When a gallium substitutional complexed with interstitial lithium in silicon (Si) (q = 0, C3v) is calculated with r2SCAN, the defect bond length d_Li-Ga from a single-k-point calculation in the 64-site supercell is 2.385 Å and the net integrated spin magnetization is 0 Bohr magnetons.